[r2SCAN+rVV10] single S atom adsorbed on monolayer 1T-SnS₂: distance to the nearest S atom (at its lowest site) = 1.99 Å, height above the clean surface's outermost atom (at its lowest site) = 1.01 Å, Bader charge (at its lowest site) = -0.31 e, magnitude of its Hirshfeld spin moment (at its lowest site) = 0.00 μB
[transition-state theory with Eckart tunneling on r2SCAN-D4//ωB97X-D3(BJ)] gas-phase reaction CpMo(CO)2(CH2CHCH2) + SiCl₄ → CpMo(CO)2Cl + SiCl₃CH₂CHCH₂ (remark: not checked against measurements; part of the path wasn't followed, so the barrier may be higher): log10 of the rate constant in cm³ molecule⁻¹ s⁻¹ (100 °C, high-pressure limit) = -38.9, log10 of the rate constant in cm³ molecule⁻¹ s⁻¹ (200 °C, high-pressure limit) = -34.0, log10 of the rate constant in cm³ molecule⁻¹ s⁻¹ (300 °C, high-pressure limit) = -30.8, log10 of the rate constant in cm³ molecule⁻¹ s⁻¹ (400 °C, high-pressure limit) = -28.5